- Hf2AuAl3 (space group R-3m): vdW-DF-cx net magnetization 0.00 Bohr magnetons per atom
- CsH2PO3 (space group P21/c): DFT-r2SCAN net magnetization 0.00 Bohr magnetons per atom